Calculated properties

crystal & case & method & remark & electron energy at the ionization cross section maximum [eV] \\
\hline
gaseous SnH(OMe)3 & name: hydridotrimethoxotin & binary-encounter-Bethe (BEB) theory on G0W0 levels//ωB97X-D3(BJ) & not checked against measurements & 80 \\
gaseous P(SiH3) & name: (silyl)phosphorus & binary-encounter-Bethe (BEB) theory on G0W0 levels//ωB97X-D3(BJ) & not checked against measurements & 56 \\